Simulation summary

| crystal | case | theory | remark | Ti-Cl distance at the transition state (a bond that the reaction forms) [Å] | Cl-H distance at the transition state (a bond that the reaction breaks) [Å] | lower bound on the transition state's imaginary frequency [cm-1] |
|---|---|---|---|---|---|---|
| fluorinated (110) surface of rutile TiO2 carrying 5.2 F/nm² in terminal positions and 5.2 F/nm² in bridging positions | etch step *TiF + HCl(g) → *TiF-Cl + H (on 1 F) (HCl splitting its H-Cl bond), lateral cell area of 1.15 nm² | r²SCAN+rVV10 | sensitive to the slab's thickness; the path only exchanges a proton, and ends with the molecule whole; the surface is metastable, as it has a lower form | 2.65 | 1.50 | 238 |